At the r2SCAN+rVV10 level, Ag (111) bonded to Li-terminated γ-LiAlO2-type LiAlO2 (101) shows a spacing of 2.06 Å.